Simulation summary

1. PtCs2F4Cl2 (I4/mmm): LDA mean electron mass 0.84 electron masses
2. WTaSe3S (Pm), -1.5% biaxial strain in the (001) plane: HSE06+D3(BJ) volume 18.5 Å³ per atom